DFT results

Compound & Symmetry & Theory & Lattice parameter along the a axis [Å] & Unit cell dimension b [Å] & Cell length c [Å] & Theoretical density [g/cm³] & Mean nearest-neighbor separation [Å] \\
\hline
PbZn$_{3}$SSe$_{3}$ & Pmm2, #25 & r2SCAN & 4.036 & 8.882 & 5.626 & 5.535 & 2.491 \\